{"compound": "Si substituting for Ni at the coincidence interface of Pnma NiSi(010) with two sheets of graphene", "system": "most stable site, one antisite atom per 1.13 nm², matched at 4:21 surface cells, rotated by 12.6°, graphene strained by 2.4% and 1%", "method": "r2SCAN+rVV10", "remark": "an idealized interface, with no sites tried inside the graphene", "shortest Si-Ni interatomic distance around the antisite [Å]": 2.28, "nearest-neighbour Si-Si distance of the antisite atom [Å]": 2.41, "Bader charge of the antisite Si atom [e]": 0.24, "volume of the Voronoi polyhedron around the Si antisite atom [Å^3]": 18.5}